Relaxed structures from a DFT study of interstitial Ag at the Te core of the Frank partial of interstitial type in CdTe (F-43m)

They can include metastable forms and reference structures, such as a clean host or a free molecule. Learned potentials proposed many of the starting structures, and made any amorphous part.

The defect in the dipole's cell (AgCd312Te312, net moment 1 μB), relaxed in r2SCAN:
625
Lattice="24.1519 -24.6526 0.0031 23.9229 24.6526 -0.1369 0 0 18.5481" pbc="T T T"
Cd 41.614 2.283 -0.098
Te 33.548 3.314 -0.069
Cd 28.05 4.229 -0.053
Cd 35.851 5.059 -0.069
Te 19.872 7.139 -0.05
Te 28.056 7.086 -0.087
Cd 22.597 8.012 -0.069
Te 22.674 10.863 -0.091
Cd 17.393 12.174 -0.067
Cd 25.472 -22.229 0.004
Cd 27.934 -18.444 -0.013
Te 27.93 -15.625 -0.021
Cd 30.631 -14.803 -0.003
Te 30.631 -11.979 -0.025
Cd 33.395 -11.361 -0.043
Cd 25.307 -10.858 -0.032
Te 33.35 -8.508 -0.035
Te 17.33 -8.36 -0.021
Cd 12.04 -8.137 0.002
Te 25.339 -8.017 -0.034
Cd 36.126 -7.96 -0.018
Cd 19.923 -7.155 -0.028
Cd 28.048 -7.129 -0.031
Te 12.21 -5.307 0.007
Cd 6.748 -5.109 -0.002
Te 36.07 -5.081 0.021
Te 19.946 -4.293 -0.029
Te 28.101 -4.276 -0.029
Cd 30.841 -3.44 -0.023
Cd 22.629 -3.31 -0.031
Te 30.86 -0.552 0.005
Te 22.619 -0.453 -0.039
Cd 17.022 0.344 -0.001
Cd 33.586 0.347 -0.017
Cd 25.343 0.452 -0.027
Te 3.962 1.444 0.03
Te 17.02 3.337 0.041
Te 25.329 3.305 -0.049
Cd 19.746 4.26 -0.021
Te 9.024 5.226 -0.029
Te 11.852 8.457 0.038
Cd 14.675 8.748 -0.003
Te 14.617 11.619 -0.034
Cd 11.783 5.692 0.448
Cd 37.708 1.992 1.072
Cd 40.475 -1.373 2.016
Te 43.094 -2.342 2.114
Cd 13.364 -0.871 2.105
Cd 45.459 2.401 2.128
Cd 39.948 5.78 2.147
Cd 24.089 23.225 2.14
Te 40.224 -5.808 2.183
Cd 42.974 -5.147 2.167
Cd 7.913 -1.168 2.171
Te 40.311 1.411 2.212
Te 8.179 1.607 2.175
Cd 32.145 4.278 2.244
Te 37.389 4.527 2.23
Te 23.983 7.081 2.244
Te 32.112 7.182 2.206
Cd 26.687 8.018 2.231
Cd 34.564 8.69 2.153
Te 26.736 10.867 2.209
Te 18.639 11.072 2.249
Te 34.691 11.538 2.172
Cd 21.368 11.863 2.229
Cd 29.401 11.889 2.193
Te 21.399 14.699 2.201
Te 29.45 14.743 2.179
Cd 24.089 15.599 2.189
Cd 32.035 15.95 2.172
Cd 16.076 16.03 2.218
Te 24.082 18.43 2.164
Cd 26.732 19.411 2.161
Te 24.164 -23.259 2.266
Te 21.378 -19.435 2.294
Cd 24.006 -18.421 2.291
Te 16.005 -16.055 2.303
Te 31.934 -15.791 2.306
Te 23.96 -15.594 2.291
Cd 18.6 -14.884 2.29
Cd 26.623 -14.642 2.291
Te 34.682 -12.35 2.303
Te 18.645 -12.048 2.288
Te 26.633 -11.812 2.29
Cd 13.288 -11.74 2.314
Cd 29.343 -10.962 2.295
Cd 21.264 -10.923 2.286
Te 37.419 -9.052 2.296
Te 13.43 -8.897 2.329
Te 21.306 -8.074 2.282
Te 29.363 -8.122 2.29
Cd 15.932 -7.49 2.282
Cd 32.111 -7.376 2.282
Cd 23.981 -7.087 2.285
Te 8.202 -5.872 2.289
Cd 10.755 -4.576 2.292
Te 15.979 -4.625 2.261
Te 32.135 -4.507 2.296
Te 24.024 -4.236 2.279
Cd 18.556 -3.379 2.295
Cd 26.736 -3.328 2.289
Te 2.801 -2.409 2.295
Te 34.886 -0.89 2.346
Te 18.52 -0.494 2.292
Te 26.756 -0.472 2.287
Cd 29.483 0.427 2.32
Cd 21.224 0.479 2.278
Cd 5.452 2.407 2.251
Te 21.2 3.339 2.275
Te 29.449 3.293 2.267
Cd 23.934 4.23 2.27
Cd 15.608 4.578 2.287
Te 5.059 5.211 2.297
Cd 7.728 6.044 2.34
Te 15.838 7.496 2.296
Cd 18.588 8.213 2.269
Cd 10.539 9.482 2.344
Cd 13.337 12.736 2.285
Cd 34.917 -3.829 2.357
Te 12.856 3.99 2.365
Te 10.714 -1.747 2.452
Cd 37.061 0.026 3.996
Te 39.032 -2.049 4.345
Cd 44.362 -1.412 4.442
Cd 25.458 -22.233 4.534
Cd 38.9 -4.836 4.503
Te 6.76 -2.262 4.522
Te 3.948 1.435 4.465
Te 44.249 1.396 4.453
Te 41.371 5.085 4.477
Cd 11.903 5.525 4.517
Te 35.962 7.922 4.472
Cd 30.735 8.106 4.526
Cd 38.489 9.283 4.486
Te 22.693 10.876 4.543
Te 30.769 10.98 4.512
Cd 25.386 11.802 4.527
Cd 33.3 12.324 4.495
Te 25.42 14.644 4.506
Te 17.367 15.008 4.538
Cd 28.082 15.635 4.495
Cd 20.111 15.71 4.518
Te 20.111 18.528 4.487
Te 28.076 18.474 4.474
Cd 22.792 19.417 4.484
Te 22.836 22.244 4.461
Te 25.29 -19.408 4.605
Cd 20.058 -18.511 4.613
Cd 27.932 -18.444 4.612
Te 19.994 -15.696 4.612
Te 27.926 -15.624 4.605
Cd 30.63 -14.81 4.616
Cd 22.629 -14.652 4.608
Te 14.694 -12.526 4.621
Te 30.63 -11.984 4.614
Te 22.629 -11.818 4.609
Cd 33.383 -11.322 4.623
Cd 17.245 -11.224 4.602
Cd 25.303 -10.855 4.609
Te 9.507 -9.485 4.631
Te 33.349 -8.479 4.612
Te 17.337 -8.372 4.582
Cd 12.034 -8.121 4.647
Te 25.339 -8.013 4.606
Cd 36.132 -7.951 4.621
Cd 19.933 -7.174 4.602
Cd 28.048 -7.123 4.609
Cd 6.761 -5.089 4.576
Te 19.973 -4.31 4.589
Te 28.101 -4.271 4.611
Cd 14.62 -3.835 4.619
Cd 30.843 -3.442 4.616
Cd 22.65 -3.31 4.597
Cd 4.081 -1.381 4.596
Te 14.598 -0.921 4.601
Te 30.858 -0.552 4.647
Te 22.648 -0.453 4.582
Cd 33.583 0.349 4.626
Cd 17.159 0.501 4.603
Cd 25.368 0.457 4.603
Cd 41.598 2.283 4.562
Te 25.34 3.31 4.587
Te 33.546 3.316 4.569
Te 17.05 3.419 4.573
Cd 28.059 4.232 4.584
Cd 19.793 4.289 4.583
Te 9.081 5.086 4.611
Cd 35.848 5.064 4.568
Te 28.06 7.089 4.551
Te 19.906 7.164 4.581
Cd 22.628 8.026 4.564
Te 11.844 8.362 4.602
Cd 14.652 8.752 4.598
Te 14.607 11.621 4.602
Cd 17.385 12.177 4.56
Te 12.12 -5.275 4.681
Te 36.075 -5.072 4.662
Cd 9.113 2.269 4.782
Ag 10.594 -1.728 5.096
Cd 37.695 1.998 5.67
Cd 40.467 -1.373 6.663
Te 11.317 1.935 6.682
Te 40.218 -5.81 6.822
Cd 42.968 -5.147 6.809
Te 43.087 -2.34 6.762
Cd 12.84 -0.412 6.791
Cd 45.514 2.394 6.751
Cd 39.938 5.784 6.789
Te 32.111 7.179 6.847
Cd 34.564 8.682 6.797
Te 26.731 10.866 6.85
Te 34.69 11.529 6.814
Cd 29.397 11.879 6.831
Te 21.415 14.725 6.837
Te 29.432 14.731 6.82
Cd 24.108 15.613 6.826
Cd 32.01 15.938 6.804
Te 24.101 18.443 6.8
Cd 26.756 19.42 6.793
Cd 24.113 23.247 6.764
Te 24.231 -23.235 6.877
Te 21.374 -19.442 6.928
Te 29.209 -19.412 6.929
Cd 23.996 -18.422 6.917
Te 15.998 -16.051 6.947
Te 31.924 -15.818 6.926
Te 23.96 -15.595 6.925
Cd 18.593 -14.879 6.928
Cd 26.625 -14.647 6.923
Te 34.681 -12.397 6.923
Te 18.636 -12.043 6.926
Cd 13.294 -11.769 6.939
Te 26.632 -11.814 6.927
Cd 29.339 -10.959 6.927
Cd 21.258 -10.923 6.928
Te 37.414 -9.06 6.934
Te 13.438 -8.928 6.949
Te 21.302 -8.073 6.925
Te 29.365 -8.119 6.929
Cd 15.962 -7.571 6.913
Cd 32.114 -7.369 6.938
Cd 23.977 -7.083 6.924
Te 8.11 -5.889 6.932
Te 16.059 -4.707 6.883
Te 32.141 -4.5 6.939
Te 24.021 -4.232 6.922
Cd 18.604 -3.385 6.906
Cd 26.733 -3.325 6.929
Te 2.828 -2.397 6.906
Cd 7.92 -1.334 6.908
Te 18.591 -0.495 6.876
Te 26.749 -0.469 6.934
Cd 21.285 0.488 6.903
Te 7.503 1.421 6.921
Te 40.28 1.409 6.86
Cd 4.895 2.435 6.901
Te 21.212 3.347 6.9
Te 29.448 3.293 6.908
Cd 23.946 4.236 6.904
Cd 32.145 4.276 6.885
Te 37.384 4.52 6.865
Te 13.112 4.567 6.911
Cd 15.942 4.665 6.91
Cd 7.773 6.014 6.909
Te 23.986 7.086 6.888
Te 15.916 7.586 6.913
Cd 26.689 8.018 6.871
Cd 18.663 8.283 6.897
Cd 10.537 9.418 6.898
Te 18.671 11.128 6.882
Cd 21.403 11.893 6.862
Cd 13.329 12.728 6.924
Cd 16.07 16.027 6.856
Cd 10.671 -4.671 7.031
Cd 34.923 -3.816 6.997
Te 34.905 -0.875 6.984
Cd 29.476 0.427 6.961
Te 10.57 -1.937 7.743
Cd 37.059 0.038 8.675
Te 14.709 -1.001 8.902
Cd 9.379 2.261 8.904
Te 39.023 -2.055 8.988
Cd 38.897 -4.843 9.145
Cd 44.382 -1.411 9.078
Te 44.276 1.398 9.075
Te 41.376 5.084 9.109
Cd 11.796 5.742 9.082
Te 35.965 7.915 9.114
Cd 38.485 9.293 9.132
Cd 33.294 12.32 9.133
Te 25.409 14.636 9.15
Cd 28.07 15.623 9.142
Te 20.121 18.534 9.124
Te 28.046 18.458 9.127
Cd 22.803 19.425 9.118
Te 22.861 22.253 9.087
Te 25.27 -19.399 9.242
Cd 20.062 -18.509 9.248
Cd 27.915 -18.439 9.235
Te 19.994 -15.695 9.246
Te 27.922 -15.62 9.245
Cd 30.627 -14.805 9.227
Cd 22.63 -14.656 9.244
Te 30.631 -11.983 9.244
Te 22.628 -11.821 9.246
Cd 25.302 -10.855 9.244
Te 33.351 -8.516 9.249
Te 17.341 -8.385 9.242
Te 25.336 -8.014 9.243
Cd 19.929 -7.165 9.244
Cd 28.044 -7.124 9.245
Te 19.964 -4.299 9.238
Te 28.099 -4.272 9.248
Cd 14.648 -3.889 9.188
Cd 22.645 -3.308 9.24
Te 22.631 -0.449 9.244
Cd 17.212 0.437 9.186
Cd 41.624 2.284 9.176
Te 25.33 3.31 9.232
Te 33.546 3.313 9.209
Te 17.107 3.377 9.22
Cd 28.052 4.23 9.225
Cd 19.847 4.287 9.231
Te 9.081 5.059 9.217
Cd 35.853 5.054 9.21
Te 28.056 7.086 9.193
Te 19.899 7.162 9.223
Cd 22.625 8.025 9.21
Cd 30.731 8.103 9.166
Cd 14.69 8.763 9.219
Te 22.686 10.874 9.186
Te 30.765 10.977 9.152
Te 14.627 11.633 9.24
Cd 25.38 11.795 9.171
Cd 17.403 12.19 9.202
Te 17.374 15.018 9.178
Cd 20.12 15.717 9.157
Cd 25.34 -22.223 9.26
Te 14.681 -12.515 9.272
Cd 33.398 -11.372 9.257
Cd 17.242 -11.237 9.251
Te 9.491 -9.493 9.263
Cd 12.053 -8.224 9.295
Cd 36.126 -7.961 9.259
Te 12.199 -5.39 9.305
Cd 6.732 -5.121 9.276
Te 36.071 -5.082 9.297
Cd 30.841 -3.44 9.256
Te 6.673 -2.309 9.256
Cd 4.018 -1.407 9.263
Te 30.856 -0.552 9.284
Cd 33.582 0.347 9.26
Cd 25.355 0.457 9.253
Te 3.802 1.405 9.257
Te 11.857 8.513 9.262
Cd 37.721 1.987 10.365
Te 11.896 2.015 11.069
Cd 40.474 -1.372 11.292
Cd 13.481 -0.437 11.305
Te 7.878 1.513 11.316
Cd 42.971 -5.15 11.446
Te 43.093 -2.343 11.39
Cd 45.445 2.401 11.422
Cd 39.952 5.779 11.428
Cd 34.562 8.687 11.431
Te 24.081 18.43 11.444
Cd 24.094 23.227 11.426
Te 29.208 -19.435 11.536
Te 31.927 -15.793 11.544
Te 40.221 -5.816 11.461
Te 16.025 -4.686 11.524
Cd 8.005 -1.267 11.509
Te 40.329 1.412 11.491
Cd 5.214 2.399 11.472
Te 29.445 3.293 11.546
Cd 32.142 4.276 11.522
Te 13.043 4.526 11.452
Te 37.393 4.527 11.509
Cd 7.736 6.054 11.498
Te 23.98 7.079 11.531
Te 32.11 7.18 11.485
Cd 26.685 8.018 11.512
Cd 18.597 8.216 11.538
Te 26.735 10.867 11.49
Te 18.631 11.069 11.522
Te 34.687 11.535 11.454
Cd 21.365 11.859 11.504
Cd 29.401 11.893 11.472
Te 21.394 14.695 11.478
Te 29.453 14.747 11.458
Cd 24.086 15.598 11.467
Cd 16.067 16.021 11.497
Cd 32.035 15.968 11.452
Cd 26.734 19.407 11.452
Te 24.15 -23.257 11.579
Te 21.37 -19.434 11.57
Cd 23.997 -18.42 11.566
Te 16.006 -16.056 11.582
Te 23.956 -15.594 11.566
Cd 18.601 -14.884 11.571
Cd 26.619 -14.642 11.561
Te 34.684 -12.418 11.587
Te 18.642 -12.047 11.571
Cd 13.29 -11.76 11.604
Te 26.63 -11.812 11.563
Cd 29.339 -10.964 11.561
Cd 21.261 -10.922 11.565
Te 37.412 -9.07 11.572
Te 13.432 -8.919 11.637
Te 21.302 -8.072 11.563
Te 29.36 -8.124 11.563
Cd 15.948 -7.546 11.555
Cd 32.111 -7.385 11.565
Cd 23.977 -7.085 11.563
Te 8.204 -5.853 11.568
Cd 10.776 -4.58 11.598
Te 32.132 -4.515 11.573
Te 24.02 -4.233 11.56
Cd 34.913 -3.836 11.632
Cd 18.573 -3.384 11.555
Cd 26.732 -3.327 11.567
Te 2.805 -2.412 11.595
Te 34.878 -0.897 11.62
Te 18.509 -0.494 11.555
Te 26.749 -0.471 11.573
Cd 29.476 0.427 11.599
Cd 21.22 0.473 11.557
Te 21.193 3.337 11.571
Cd 23.932 4.228 11.555
Cd 15.969 4.574 11.55
Te 15.826 7.488 11.557
Cd 10.547 9.397 11.638
Cd 13.328 12.719 11.559
Te 10.827 -1.733 11.68
Cd 37.052 0.021 13.27
Te 39.025 -2.053 13.617
Cd 44.358 -1.413 13.719
Te 35.963 7.921 13.748
Te 22.83 22.238 13.739
Cd 25.458 -22.24 13.849
Cd 38.895 -4.841 13.777
Cd 14.646 -3.833 13.843
Te 14.548 -0.99 13.828
Te 3.948 1.435 13.812
Te 44.26 1.395 13.756
Cd 8.857 2.27 13.82
Cd 41.608 2.283 13.848
Te 33.547 3.313 13.843
Cd 35.848 5.064 13.845
Te 41.378 5.084 13.755
Te 28.056 7.087 13.83
Cd 22.598 8.012 13.844
Cd 30.731 8.109 13.803
Cd 38.491 9.279 13.768
Te 22.677 10.863 13.821
Te 30.768 10.984 13.79
Cd 25.372 11.795 13.805
Cd 17.359 12.142 13.842
Cd 33.296 12.337 13.773
Te 25.418 14.638 13.782
Te 17.351 14.976 13.814
Cd 28.08 15.635 13.776
Cd 20.094 15.692 13.795
Te 20.104 18.512 13.763
Te 28.089 18.474 13.758
Cd 22.785 19.409 13.765
Te 25.295 -19.413 13.871
Cd 20.065 -18.51 13.897
Cd 27.939 -18.451 13.861
Te 19.997 -15.695 13.892
Te 27.923 -15.63 13.873
Cd 30.621 -14.808 13.858
Cd 22.632 -14.653 13.889
Te 14.699 -12.53 13.91
Te 30.632 -11.983 13.876
Te 22.628 -11.819 13.886
Cd 33.396 -11.357 13.901
Cd 17.246 -11.22 13.888
Cd 25.302 -10.857 13.884
Te 9.503 -9.471 13.91
Te 33.35 -8.508 13.886
Te 17.335 -8.369 13.882
Cd 12.018 -8.086 13.934
Te 25.335 -8.015 13.882
Cd 36.127 -7.962 13.896
Cd 19.926 -7.163 13.881
Cd 28.045 -7.128 13.884
Cd 6.778 -5.084 13.879
Te 36.071 -5.084 13.935
Te 19.959 -4.299 13.872
Te 28.097 -4.276 13.887
Cd 30.839 -3.443 13.889
Cd 22.639 -3.309 13.877
Te 6.792 -2.259 13.854
Cd 4.114 -1.382 13.881
Te 30.853 -0.555 13.922
Te 22.62 -0.451 13.875
Cd 33.577 0.346 13.899
Cd 17.087 0.384 13.897
Cd 25.345 0.453 13.886
Te 25.327 3.306 13.874
Te 17.017 3.352 13.915
Cd 28.049 4.229 13.863
Cd 19.774 4.262 13.891
Te 8.911 5.1 13.866
Te 19.868 7.14 13.861
Te 11.825 8.22 13.905
Cd 14.617 8.701 13.89
Te 14.582 11.567 13.876
Te 12.123 -5.245 13.98
Cd 11.703 5.336 13.955
Te 11.661 1.875 14.095
Cd 11.538 -0.983 14.285
Cd 37.694 1.998 14.936
Cd 40.462 -1.377 15.934
Te 43.078 -2.35 16.033
Cd 45.545 2.393 16.05
Cd 24.11 23.245 16.037
Te 40.212 -5.822 16.094
Cd 42.96 -5.156 16.082
Te 40.274 1.404 16.134
Te 37.387 4.517 16.139
Cd 39.941 5.781 16.066
Te 32.112 7.181 16.119
Cd 26.676 8.016 16.145
Cd 34.563 8.689 16.069
Te 26.73 10.866 16.123
Te 34.692 11.536 16.085
Cd 21.361 11.856 16.138
Cd 29.396 11.891 16.106
Te 21.398 14.693 16.11
Te 29.45 14.746 16.094
Cd 24.09 15.597 16.099
Cd 16.063 16.014 16.13
Cd 32.025 15.982 16.087
Te 24.102 18.429 16.074
Cd 26.755 19.419 16.072
Te 24.264 -23.235 16.203
Te 21.394 -19.443 16.204
Te 29.189 -19.408 16.202
Cd 24.02 -18.429 16.195
Te 16.004 -16.054 16.225
Te 31.914 -15.741 16.198
Te 23.969 -15.601 16.2
Cd 18.595 -14.874 16.207
Cd 26.635 -14.654 16.201
Te 34.689 -12.449 16.201
Te 18.637 -12.037 16.211
Te 26.635 -11.821 16.199
Cd 13.29 -11.746 16.215
Cd 29.343 -10.971 16.199
Cd 21.258 -10.917 16.205
Te 37.408 -9.077 16.207
Te 13.433 -8.906 16.226
Te 21.298 -8.068 16.202
Te 29.365 -8.128 16.199
Cd 15.948 -7.528 16.203
Cd 32.112 -7.372 16.2
Cd 23.974 -7.083 16.199
Te 8.171 -5.839 16.219
Te 16.026 -4.674 16.174
Te 32.139 -4.504 16.208
Te 24.013 -4.232 16.199
Cd 18.572 -3.375 16.189
Cd 26.726 -3.329 16.204
Te 2.825 -2.395 16.179
Cd 8.059 -1.383 16.211
Te 18.514 -0.495 16.209
Te 26.743 -0.473 16.206
Cd 29.471 0.425 16.234
Cd 21.213 0.471 16.19
Te 7.667 1.417 16.184
Cd 5.055 2.432 16.192
Te 21.174 3.334 16.207
Te 29.447 3.291 16.181
Cd 23.913 4.226 16.187
Cd 32.143 4.276 16.157
Cd 7.708 6.118 16.193
Te 23.97 7.077 16.162
Te 15.817 7.479 16.208
Cd 18.584 8.208 16.184
Cd 10.556 9.351 16.201
Te 18.628 11.063 16.159
Cd 13.326 12.712 16.199
Cd 10.69 -4.469 16.313
Cd 34.92 -3.822 16.268
Te 34.903 -0.88 16.252
Cd 15.872 4.546 16.285
Te 12.95 4.624 16.508
Te 10.756 -1.693 16.799
Te 11.993 2.061 17.04
Cd 37.059 0.035 17.934
Te 14.497 -0.873 18.188
Cd 9.325 2.476 18.176
Te 39.02 -2.057 18.261
Cd 44.377 -1.415 18.345
Te 44.265 1.393 18.346
Cd 38.895 -4.845 18.416
Te 41.383 5.083 18.383
Te 35.966 7.919 18.383
Cd 30.73 8.107 18.436
Cd 38.485 9.3 18.403
Te 30.769 10.981 18.422
Cd 25.369 11.791 18.441
Cd 33.297 12.331 18.402
Te 25.41 14.633 18.419
Te 17.369 15.004 18.449
Cd 28.071 15.625 18.409
Cd 20.114 15.706 18.429
Te 20.116 18.524 18.394
Te 28.061 18.461 18.397
Cd 22.798 19.417 18.386
Te 22.852 22.244 18.354
Te 25.291 -19.405 18.524
Cd 20.071 -18.512 18.519
Te 20 -15.698 18.519
Cd 22.636 -14.657 18.516
Te 14.684 -12.507 18.54
Te 22.633 -11.823 18.517
Cd 17.238 -11.212 18.529
Te 9.506 -9.481 18.534
Cd 14.646 -3.703 18.454
Te 6.665 -2.29 18.5
Cd 4.01 -1.373 18.519
